Compound  Symmetry  System  Theory  Remark  Result  observed
Ti₃In intermetallic  I4/mmm  +1% strain applied along the [001] axis  DFT (r2SCAN)  -  lattice parameter a 4.039 Å; c 8.858 Å; D_calc 5.938 g/cc; average nearest-neighbor distance 2.856 Å; smallest first-neighbour distance of titanium 2.856 Å; longest Ti bond length in the first coordination shell 2.997 Å  -
strontium platinum selenide SrPtSe₆  P1̄  -  DFT (r2SCAN)  -  speed of sound (shear waves, polycrystal) 1.368 km/s; Debye temperature (elastic) 143.4 K  -
lanthanum oxide LaO  Fddd  -  HSE03  -  theoretical E_gap 0.0 eV  LaO (NaCl type, Fm-3m): band gap 0 eV (metallic, no gap)
BaCaSb₂N₂  P4̄m2  -  DFT-LDA  doubtful  density of states within about 0.2 eV of the Fermi energy 0.387 states/eV per atom  -
MgZnSe2  P-4m2  at 6 GPa  DFT (r2SCAN)  -  lattice parameter a 3.974 Å; c 5.675 Å; D_calc 4.588 g/cc; average nearest-neighbor distance 2.423 Å; smallest first-neighbour distance of selenium 2.404 Å; longest Se bond length in the first coordination shell 2.480 Å  -
CoAu3  P4/mmm  -  hybrid DFT (HSE06)  not the ground state  heat of formation -0.1 eV/atom  -
TaOBr₂I  C2/m  -  DFT (PBEsol)  -  theoretical E_gap 1.2 eV  -
silver copper titanium telluride Ag₂Cu₂TiTe₄  I4̄2m  +1.5% (001) biaxial strain, out-of-plane dimension fixed  hybrid DFT (HSE06)  -  theoretical minimum direct energy gap 1.794 eV; strain energy 3.134 meV per atom; direction-averaged in-plane stress σip (positive for tension) 1.202 GPa  -
magnesium cadmium sulfide MgCd₄S₅  R3m  biaxial ε∥ = -3.6%, (112̄0) plane  PBE0  -  theoretical E_gap 3.0 eV  -
InGeCrF6  P3  -  TASK  -  net magnetization 0.3 Bohr magnetons per atom  -
Al3BSbAs3  Amm2  -  SevenNet-0 (machine-learned potential)  -  compression modulus 69 GPa  -
rock-salt TlI  -  cell parameters taken from TlAt  DFT (PBEsol)  without LO-TO splitting  top zone-centre optical mode 46 cm⁻¹  unstrained TlI (CsCl type, Pm-3m): zone-centre TO phonon 52 cm⁻¹
ZnIn₃AsS₄  P1  -  r²SCAN+D4  -  total (electronic + ionic) dielectric constant 10  -
Be₂Cd₃S₃Te₂  R3m  -  PET-OMat-S (machine-learned potential)  -  heat of formation -0.5 eV/atom  -
aluminum indium sulfide Al₃InS₆  Cm  -  hybrid DFT (HSE06)  -  theoretical E_gap 3.4 eV  -
Ta₂V intermetallic  P4/nmm  -  PET-OMat-S (machine-learned potential)  -  lowest zone-center optical phonon frequency (negative if imaginary) 43.69 cm⁻¹  -